DFT results

Task: estimate the hybrid DFT (HSE06) result for YSiGe (space group P-6m2, #187) (ordered P-6m2 structure with 100% unlike-atom pairs) (remark: doubtful: it includes the strain energy of another functional's geometry).
Answer: E_f -0.48 eV/atom